compound & space group & theory & volume per atom [A^3/atom] \\
\hline
monoclinic Ba2Sr2HfSnS8 & Pm, #6 & MACE-MPA-0+D3(BJ) (machine-learned potential) & 28.0 \\